With r²SCAN+rVV10, we obtain for a (103) slab of chalcopyrite ZnGeSb2 (remark: may be polar) a γ_surf of 0.8 J/m2.
With r²SCAN+rVV10, we obtain for a (110) slab of C2 F4 O4 S1 in P21/c a γ_surf of 0.1 J/m2.
Calculations on a (100) slab of Dy1 Fe8 Mo4 in I4/mmm with DFT (r2SCAN) yield a γ_surf of 2.6 J/m2.
With DFT (r2SCAN), we obtain for the (111) surface of CsBiMn4Te3 in Amm2 a γ_surf of 0.4 J/m2.
With DFT (r2SCAN), we obtain for the (11-21) surface of ScMnSi in P-62m a γ_surf of 1.6 J/m2.
Calculations on the (100) surface of Ti2CoPd5 in I4/mmm with DFT (r2SCAN) yield a γ_surf of 2.1 J/m2.
With DFT (r2SCAN), we obtain for the (221) surface of AgI in Fm-3m a γ_surf of 0.1 J/m2.
With r²SCAN+D4, we obtain for a (100) slab of S in Pa-3 a γ_surf of 0.1 J/m2.
With DFT (r2SCAN), we obtain for a (101) slab of Nb1 O5 P1 in I-4m2 a γ_surf of 0.6 J/m2.
With DFT (r2SCAN), we obtain for a (100) slab of Be1 C1 N2 in I-4m2 a γ_surf of 0.5 J/m2.
With DFT (r2SCAN), we obtain for a (011) slab of B4 Mg1 Mn2 in Immm a γ_surf of 2.4 J/m2.
With DFT (r2SCAN), we obtain for the (111) surface of La2O3 in Pnma a γ_surf of 0.8 J/m2.
Calculations on a (010) slab of Al1 Ca3 Dy1 O12 Ti3 in Pc with DFT (r2SCAN) yield a γ_surf of 1.4 J/m2.
With DFT (r2SCAN), we obtain for a (10-10) slab of Nb1 Ni1 Si1 in P-62m (nonmagnetic calculation) a γ_surf of 2.5 J/m2.
Calculations on a (01-11) slab of C2 Cr2 Nb1 in P-3m1 with DFT (r2SCAN) yield a γ_surf of 2.1 J/m2.
Calculations on a (111) slab of CsCl-type SrTe with r²SCAN+rVV10 yield a γ_surf of 0.5 J/m2.
With DFT (r2SCAN), we obtain for a (001) slab of Al2 N1 Ti6 in I4/mmm a γ_surf of 1.9 J/m2.
Calculations on a (10-11) slab of Co2 Cr1 Si2 V1 in P-62m with DFT (r2SCAN) yield a γ_surf of 2.4 J/m2.
Calculations on the (010) surface of Ca4Y4Mn2Fe3Zr3O24 in Cc with DFT (r2SCAN) yield a γ_surf of 1.3 J/m2.
With DFT (r2SCAN), we obtain for a (10-1) slab of Nd2 O6 Ti1 V1 in P21/c a γ_surf of 1.5 J/m2.
Calculations on a (110) slab of Mn16 Nb7 Sn8 Ta1 in F-43m with DFT (r2SCAN) yield a γ_surf of 1.4 J/m2.
With DFT (r2SCAN), we obtain for a (11-20) slab of Co3 W1 in P-6m2 a γ_surf of 2.2 J/m2.
Calculations on the (102) surface of MgHgSe2 in I-42d with r²SCAN+rVV10 yield a γ_surf of 0.5 J/m2.
With DFT (r2SCAN), we obtain for a (010) slab of B2 Ba2 F14 Si1 in C2/m a γ_surf of 0.3 J/m2.
With DFT (r2SCAN), we obtain for a (103) slab of Ni2 Pd3 in P4/mmm a γ_surf of 1.7 J/m2.
With DFT (r2SCAN), we obtain for a (01-13) slab of In2 O9 Sc4 in P-3c1 a γ_surf of 1.5 J/m2.
Calculations on a (11-23) slab of Co1 Rh1 S3 in R-3 (nonmagnetic calculation) with DFT (r2SCAN) yield a γ_surf of 1.0 J/m2.
With DFT (r2SCAN), we obtain for the (211) surface of Co6NiGe in Fm-3m a γ_surf of 2.1 J/m2.
With DFT (r2SCAN), we obtain for the (11-1) surface of Rb3Mg4Ga4NOF24 in Cm a γ_surf of 0.6 J/m2.
Calculations on the (100) surface of InSe in P42/m with r²SCAN+rVV10 yield a γ_surf of 0.3 J/m2.
Calculations on a (110) slab of Cs1 S2 Se1 Ta1 in Cmc21 with r²SCAN+rVV10 yield a γ_surf of 0.2 J/m2.